First-principles data

La2NiPtGa4Al8 (space group #139) | r²SCAN | density of states N(E) averaged over approximately EF ± 0.4 eV: 0.204 states/eV per atom | G_VRH: 62.94 GPa | E_Hill: 155.9 GPa | elastic stiffness constant C11: 168.0 GPa | elastic stiffness constant C12: 70.08 GPa | elastic stiffness constant C13: 61.65 GPa
Mn3Cu (space group #59), using the Ni3Cu cell parameters | GGA-PBEsol (remark: doubtful) | density of states N(E) averaged over approximately EF ± 0.4 eV: 1.128 states/eV per atom | spin polarization near EF: 6.39 % | largest atomic spin magnetic moment: 1.116 μB
TiNb2WCo2 (space group #107), +3% (001) biaxial strain, out-of-plane dimension fixed | r²SCAN | density of states N(E) averaged over approximately EF ± 0.4 eV: 1.097 states/eV per atom | strain energy: 39.28 meV atom⁻¹ | average of the two in-plane principal stresses (tension taken as positive): 13.30 GPa
In6N2P3Sb (space group #6), biaxial ε∥ = +1%, (010) plane | HSE | density of states N(E) averaged over approximately EF ± 0.4 eV: 0.070 states/eV per atom
MgV5O12 (space group #5), ε_[100] = +1%, uniaxial | GGA-PBEsol | density of states N(E) averaged over approximately EF ± 0.4 eV: 0.372 states/eV per atom | spin polarization near EF: 50.34 % | largest atomic spin magnetic moment: 1.384 μB | strain energy: 0.314 meV atom⁻¹ | uniaxial stress σ (positive in tension): 0.784 GPa
NbWMn4 (space group P-3m1), +1% biaxial strain in the (0001) plane | r2SCAN+SOC (remark: doubtful: the average over energy may be far from the value at the Fermi level itself, and can even change the other way) | density of states N(E) averaged over approximately EF ± 0.4 eV: 1.308 states/eV per atom
Ti3Ru4Ni2Al3 (space group P-3m1), P-3m1 order with 33% unlike pairs | PBEsol+SOC | density of states N(E) averaged over approximately EF ± 0.4 eV: 0.447 states/eV per atom | largest atomic spin magnetic moment: 0.173 μB | maximum absolute m_orb over all atomic sites: 0.008 μB
Ti2Mn2Ir2GaSi (space group #21), 120° spiral magnetic order | GGA-PBEsol | density of states N(E) averaged over approximately EF ± 0.4 eV: 0.830 states/eV per atom | largest atomic spin magnetic moment: 0.000 μB | E − E(FM start): 7.326 meV per Mn atom
Ag2NiSnS4 (space group #82) | GGA-PBEsol | density of states N(E) averaged over approximately EF ± 0.4 eV: 0.586 states/eV per atom | G_VRH: 11.57 GPa | E_Hill: 32.89 GPa | maximum zone-centre phonon frequency ω_max of the modelled cell: 323.5 cm-1 | largest atomic spin magnetic moment: 0.670 μB | νH: 0.422
Ir12Co2Ni (space group #87), biaxial ε∥ = +1.6%, (001) plane | r²SCAN | density of states N(E) averaged over approximately EF ± 0.4 eV: 0.969 states/eV per atom | spin polarization near EF: -9.71 % | largest atomic spin magnetic moment: 2.014 μB
Fe3PdNi12 (space group P4/mmm) | r²SCAN | density of states N(E) averaged over approximately EF ± 0.4 eV: 0.740 states/eV per atom | spin polarization near EF: -61.51 % | largest atomic spin magnetic moment: 3.133 μB
Ti6C5S (space group #12) | LDA | density of states N(E) averaged over approximately EF ± 0.4 eV: 0.313 states/eV per atom
Mn2Ru5RhGa4 (space group #8), biaxial ε∥ = +2%, (010) plane | HSE (remark: not the ground state) | density of states N(E) averaged over approximately EF ± 0.4 eV: 0.355 states/eV per atom | spin polarization near EF: 31.10 % | largest atomic spin magnetic moment: 3.882 μB
Ge5Si8C (space group #160) | LDA | density of states N(E) averaged over approximately EF ± 0.4 eV: 0.076 states/eV per atom
Ti5Pb3 (space group #193), using the Ti5Sn3 cell parameters | SOGGA | density of states N(E) averaged over approximately EF ± 0.4 eV: 0.975 states/eV per atom
PtCuO4 (space group I41md) | GGA-PBEsol | density of states N(E) averaged over approximately EF ± 0.4 eV: 0.740 states/eV per atom | spin polarization near EF: -1.84 % | largest atomic spin magnetic moment: 0.146 μB
Ba5Sr3Ca2Zn2 (space group #107), I4mm-type order, 29% pairs of dissimilar atoms | HSE12s+SOC | density of states N(E) averaged over approximately EF ± 0.4 eV: 1.113 states/eV per atom
niobium disulfide (space group #12) | rev-vdW-DF2 | density of states N(E) averaged over approximately EF ± 0.4 eV: 0.514 states/eV per atom
TaSn2PtS8 (space group P2/m), -0.5% biaxial strain in the (001) plane | rev-vdW-DF2 (remark: doubtful: the average over energy may be far from the value at the Fermi level itself, and can even change the other way) | density of states N(E) averaged over approximately EF ± 0.4 eV: 0.248 states/eV per atom
ZrMo2Si3C6 (space group P3m1) | OFR2 | density of states N(E) averaged over approximately EF ± 0.4 eV: 0.323 states/eV per atom
Ag4InGa (space group Cmcm) | HSE12s | density of states N(E) averaged over approximately EF ± 0.4 eV: 0.203 states/eV per atom
Ir3RuO8 (space group Immm), +3% uniaxial strain along [100] | r2SCAN-L | density of states N(E) averaged over approximately EF ± 0.4 eV: 0.488 states/eV per atom
SnPt2SeS2 (space group #12) | r2SCAN-L | density of states N(E) averaged over approximately EF ± 0.4 eV: 0.203 states/eV per atom
AlGa3Sn4S4 (space group #6), external pressure of 4.5 GPa | r2SCAN+rVV10 (remark: doubtful: the cells may differ in a second way, such as a distortion that only some of them made, so their differences needn't come from the stated change) | density of states N(E) averaged over approximately EF ± 0.4 eV: 0.245 states/eV per atom